At the DD-r²SCANH with spin-orbit coupling level, Cu2BeSiS4 (I-42m) shows a difference between the lowest direct and fundamental band gaps (E_dir − Eg) in DD-r2SCANH of 0.16 eV. At the DD-r²SCANH with spin-orbit coupling level, hexagonal GaZn3YBaO7 (P6_3mc) shows a difference between the lowest direct and fundamental band gaps (E_dir − Eg) in DD-r2SCANH of 0.00 eV. According to DD-r²SCANH with spin-orbit coupling, rhombohedral HgMg4S5 (R3m) has a difference between the lowest direct and fundamental band gaps (E_dir − Eg) in DD-r2SCANH of 0.00 eV. At the DD-r²SCANH with spin-orbit coupling level, perovskite lanthanum yttrium oxide shows a difference between the lowest direct and fundamental band gaps (E_dir − Eg) in DD-r2SCANH of 0.02 eV. According to DD-r²SCANH, cubic TiCa6O8 (Fm-3m) has a difference between the lowest direct and fundamental band gaps (E_dir − Eg) in DD-r2SCANH of 0.00 eV. According to DD-r²SCANH with spin-orbit coupling, SrZn2O3 (Immm) has a difference between the lowest direct and fundamental band gaps (E_dir − Eg) in DD-r2SCANH of 0.66 eV. According to DD-r²SCANH with spin-orbit coupling, monoclinic WSrN3 (P2_1/c) has a difference between the lowest direct and fundamental band gaps (E_dir − Eg) in DD-r2SCANH of 0.29 eV. At the DD-r²SCANH with spin-orbit coupling level, orthorhombic SrSi6N8 (Imm2) shows a difference between the lowest direct and fundamental band gaps (E_dir − Eg) in DD-r2SCANH of 0.42 eV. According to DD-r²SCANH with spin-orbit coupling, rhombohedral Al2Mg3Se6 (R3) has a difference between the lowest direct and fundamental band gaps (E_dir − Eg) in DD-r2SCANH of 0.02 eV. According to DD-r²SCANH, B3 beryllium sulfide has a difference between the lowest direct and fundamental band gaps (E_dir − Eg) in DD-r2SCANH of 2.78 eV. At the DD-r²SCANH with spin-orbit coupling level, monoclinic InCdAgS3 (Cm) shows a difference between the lowest direct and fundamental band gaps (E_dir − Eg) in DD-r2SCANH of 0.00 eV. According to DD-r²SCANH with spin-orbit coupling, SnTeS (P21/c) has a difference between the lowest direct and fundamental band gaps (E_dir − Eg) in DD-r2SCANH of 0.23 eV. According to DD-r²SCANH with spin-orbit coupling, orthorhombic indium titanate (Pnma) has a difference between the lowest direct and fundamental band gaps (E_dir − Eg) in DD-r2SCANH of 0.02 eV. At the DD-r²SCANH with spin-orbit coupling level, PbFCl-type zirconium oxysulfide shows a difference between the lowest direct and fundamental band gaps (E_dir − Eg) in DD-r2SCANH of 0.00 eV. At the DD-r²SCANH with spin-orbit coupling level, orthorhombic Al4GaSb5 (Imm2) shows a difference between the lowest direct and fundamental band gaps (E_dir − Eg) in DD-r2SCANH of 0.29 eV. According to DD-r²SCANH with spin-orbit coupling, tetragonal ZrPbO4 (I4_1/a) has a difference between the lowest direct and fundamental band gaps (E_dir − Eg) in DD-r2SCANH of 0.00 eV. According to DD-r²SCANH with spin-orbit coupling, tetragonal TiGe2O6 (P4_2/mnm) has a difference between the lowest direct and fundamental band gaps (E_dir − Eg) in DD-r2SCANH of 0.00 eV. At the DD-r²SCANH with spin-orbit coupling level, tetragonal In5CuSe4S4 (P-42m) shows a difference between the lowest direct and fundamental band gaps (E_dir − Eg) in DD-r2SCANH of 0.00 eV. At the DD-r²SCANH with spin-orbit coupling level, trigonal Mo2TeSe3 (P3m1) shows a difference between the lowest direct and fundamental band gaps (E_dir − Eg) in DD-r2SCANH of 0.15 eV. At the DD-r²SCANH with spin-orbit coupling level, rhombohedral CaGe3Se4 (R3m) shows a difference between the lowest direct and fundamental band gaps (E_dir − Eg) in DD-r2SCANH of 0.03 eV. According to DD-r²SCANH with spin-orbit coupling, orthorhombic ZrLu2O5 (Cmcm) has a difference between the lowest direct and fundamental band gaps (E_dir − Eg) in DD-r2SCANH of 0.16 eV. At the DD-r²SCANH with spin-orbit coupling level, rhombohedral InScTe3 (R3m) shows a difference between the lowest direct and fundamental band gaps (E_dir − Eg) in DD-r2SCANH of 0.13 eV. At the DD-r²SCANH with spin-orbit coupling level, MgCdTe2 (R3m) shows a difference between the lowest direct and fundamental band gaps (E_dir − Eg) in DD-r2SCANH of 0.00 eV. According to DD-r²SCANH with spin-orbit coupling, orthorhombic TaCuK2Se4 (Fddd) has a difference between the lowest direct and fundamental band gaps (E_dir − Eg) in DD-r2SCANH of 0.08 eV. According to DD-r²SCANH with spin-orbit coupling, NaLiZnS2 (P3m1) has a difference between the lowest direct and fundamental band gaps (E_dir − Eg) in DD-r2SCANH of 0.00 eV. At the DD-r²SCANH with spin-orbit coupling level, tetragonal Ga4GeSb2Se (I-4) shows a difference between the lowest direct and fundamental band gaps (E_dir − Eg) in DD-r2SCANH of 0.00 eV. According to DD-r²SCANH with spin-orbit coupling, orthorhombic perovskite calcium zirconium sulfide has a difference between the lowest direct and fundamental band gaps (E_dir − Eg) in DD-r2SCANH of 0.00 eV. At the DD-r²SCANH with spin-orbit coupling level, Cu2BeSiTe4 (I-4) shows a difference between the lowest direct and fundamental band gaps (E_dir − Eg) in DD-r2SCANH of 0.32 eV. According to DD-r²SCANH, trigonal CuTmO2 (P3m1) (remark: 4f levels left out) has a difference between the lowest direct and fundamental band gaps (E_dir − Eg) in DD-r2SCANH of 0.12 eV. According to DD-r²SCANH with spin-orbit coupling, orthorhombic PdNa2S2 (Cmc2_1) has a difference between the lowest direct and fundamental band gaps (E_dir − Eg) in DD-r2SCANH of 0.54 eV. According to DD-r²SCANH with spin-orbit coupling, monoclinic BaMo2O12P2 (P2_1/c) has a difference between the lowest direct and fundamental band gaps (E_dir − Eg) in DD-r2SCANH of 0.07 eV. According to DD-r²SCANH, orthorhombic sodium aluminate (Pna2_1) has a difference between the lowest direct and fundamental band gaps (E_dir − Eg) in DD-r2SCANH of 0.06 eV.